First-principles data

At the rev-vdW-DF2 level, inward diffusion of S at the Si/Ti-terminated C54-TiSi2(131) surface (axes a < b < c, 1.4 S atoms/nm², from its most stable site on the surface to that 2.15 to 4.3 Å deep) (remark: not checked against measurements; the saddle leads to a state with a displaced host atom) shows an overall activation energy (no ZPE) of 5.04 eV.